## amorphous HfO2 with 6.7 OH per nm², reaction O-[C3H9Si]* + Hf(MeCp)2Me(OMe) → O-Hf(MeCp)2(OMe)* + [C3H9Si]Me (Hf(MeCp)2Me(OMe) = methoxo(methyl)bis(methylcyclopentadienyl)hafnium) at a full inhibitor layer of (dimethylamino)trimethylsilane (bound by SiMe3(NMe2) + H* → SiC3H9* + C2H7N; 2.5 per nm²), 1.19 nm² cell, gas at 10 Pa
transition-state theory on rev-vdW-DF2//r2SCAN+rVV10 results
remark: not checked against measurements; a higher saddle may lie on the way; a spectator ligand has slipped on or left its metal; an unconfirmed saddle; one patch of a glass that a learned potential made; with estimated vibrations
log10 of the surface reaction rate constant relative to the adsorbed state, k in s⁻¹, T = 250 °C: -23.9

## elementary step acac* → CH3CCHC(CH3)O* + O* on IrAl(110) terminated by both Al and Ir, acac: acetylacetonate
r2SCAN+rVV10//rev-vdW-DF2 results
remark: not checked against measurements
reaction energy with each species adsorbed separately: -0.30 eV

## 4H-SiC, chlorine-oxygen pair (Cl_C–O_i), 4H polytype, charge 0, spin 1/2, on the quasi-cubic site of C, about Cs symmetry, nucleus: Si with 4 C at 1.87 to 1.90 Å and 1 Si at 2.59 Å, 2.59 Å from the atom with the most spin, mean of 2 alike
DD-PBE0 on HSE06 geometries results
remark: rough, as it's sensitive to the k-mesh; the isotropic part lacks core polarization
²⁹Si isotropic hyperfine coupling constant: -21.4 MHz
²⁹Si anisotropic hyperfine parameter b (with A∥ = a + 2b): -1.69 MHz

## gas-phase bond fission of AlCl(OH)2 yielding Al(OH)2 + Cl
r2SCAN-D4//ωB97X-D3(BJ) results
remark: not checked against measurements
BDE at 0 K: 5.00 eV

## underdense amorphous InGaZnO4 of density 5.24 g/cm³, Zn atom (with a share of the trapped electrons; neighbours O at 1.92 and 1.95 Å; nearest metal In at 2.53 Å; 2.09 Å from the defect) at an O vacancy (charge 0; the missing O was bonded to 2 In and 1 Zn; nearest metals In at 1.8 Å, Zn at 2.1 Å, In at 2.5 Å, Ga at 3.1 Å and Ga at 3.6 Å)
LAK ΔSCF on r2SCAN geometries results
remark: not checked against measurements; a learned potential made the glass
XPS chemical shift ΔEb of the Zn 2p level relative to its mean in the defect-free film: 0.60 eV

## EtSH adsorbed on fluorinated β-Ga2O3(010), with 2.9 terminal F and 8.7 bridging F per nm², coverage 0.73 per nm², intact
HSE06-D3//r2SCAN+rVV10 results
remark: not checked against measurements; the surface is metastable, as it has a lower form; a bond of the surface opens
adsorption energy (negative if bound): -1.69 eV

## 2×1-reconstructed Si(100) with OH and H sharing each dimer and no alternation of the OH side along the row, reaction O-H* + O-MoO2Cl* → (O)2MoO2* + HCl (later ligand exchange; following O-H* + MoO2Cl2 → O-MoO2Cl* + HCl; the grafted Mo is bonded to one O of the surface), surface cell area 1.18 nm²
HSE06-D3(BJ)//r2SCAN+rVV10 results
remark: not checked against measurements
ΔE_rxn (separated products): 0.76 eV
pre-desorption reaction energy (to adsorbed products): 0.51 eV
desorption energy of the volatile product: 0.25 eV

## adsorbed W cluster of size n = 5 on Mo(110), most stable isomer not lying flat on the surface
r2SCAN+rVV10 results
shortest W-W bond length in the cluster: 2.41 Å
minimum distance to surface Mo atoms: 2.51 Å
net atomic charge summed over the cluster, Bader method: -0.21 e
cluster net spin magnetic moment from Hirshfeld analysis: 0.3 μB
E_adh (vs. isolated cluster at its as-adsorbed geometry, positive if bound): 18.10 eV

## uncovered (111) face of copper, Cl atom (in ClGa; bonded to Ga) of reacted GaCl3 (split into ClGa (on Cu) and 2 × Cl (on Cu)), coverage 1.14 × 10¹⁴ cm⁻²
r2SCAN+rVV10 results
remark: other products may be lower
Cl-Ga bond distance: 2.12 Å
z coordinate relative to the highest non-hydrogen atom of the slab without adsorbate: 4.0 Å

## the reaction CH3N* → CH3* + N* on Ni-terminated δ-Ni2Si(100) (axes b < a < c)
r2SCAN+rVV10//rev-vdW-DF2 results
remark: the same calculation in rev-vdW-DF2 missed its lab check
activation energy (Ea) relative to the adsorbed reactant state: 1.41 eV

## substitutional S on the Sc site at the Σ5 (310)[001] symmetric tilt grain boundary in L1₂-ordered Al3Sc, solute coverage of one atom per 1.06 nm²
PBEsol results
remark: not checked against measurements
Rice-Wang change in work of separation per solute atom, solute at its most stable site on either fracture surface (negative if embrittling): -1.67 eV

## Sn_Ta in TaSi2(10-12) (Si-terminated, site depth 0.8 Å), Sn shifts off the site during geometry optimization
BEEF-vdW on rescaled rev-vdW-DF2 geometries results
remark: the same calculation in rev-vdW-DF2 missed its lab check on pure metals; reference state: metastable, as a structure with a displaced host atom lies lower
E_segr from a like site at 4.2 Å depth to this site (negative if exothermic): -3.44 eV